DFT-HSE06 run on La6Tl4AlGa in C2/m finished: E_form = -0.5 eV per atom
r²SCAN+D3(BJ) run on InGa3Bi4S4 in P1 finished: E_form = -0.5 eV per atom
DFT-HSE06 run on SrMgZnIn2 in I-4m2 (remark: doubtful: it includes the strain energy of another functional's geometry) finished: E_form = -0.3 eV per atom
optB86b-vdW run on Ag2ZnSiSe2S2 in C2 finished: E_form = -0.5 eV per atom
PET-OMAD-S (machine-learned potential) run on Ga2BaTe4 in P4/nbm finished: E_form = -0.8 eV per atom
TM run on AuNaP2 in Cm (remark: doubtful: the cell isn't fully relaxed) finished: E_form = -0.2 eV per atom
DFT-HSE06 run on Al3GaAs2PSb in Pm finished: E_form = -0.5 eV per atom
DFT-PBEsol run on ScCo in Pm-3m finished: E_form = -0.4 eV per atom
r²SCAN+D3(BJ)-ATM run on CGa4Cl6O in R3m finished: E_form = -0.9 eV per atom
vdW-DF2 run on MoNbTa in I4/mmm (remark: doubtful: it includes the strain energy of another functional's geometry) finished: E_form = 0.0 eV per atom
MACE-MPA-0 (machine-learned potential) run on RbO3Br in R3m (remark: doubtful: it relaxed to a cell whose proportions differ from the given one's by over 8%) finished: E_form = -0.8 eV per atom; vs measured: formation enthalpy = -367.27 kJ/mol (298 K)
PET-OMAD-S (machine-learned potential) run on AuSbSe2 in R-3m finished: E_form = 0.0 eV per atom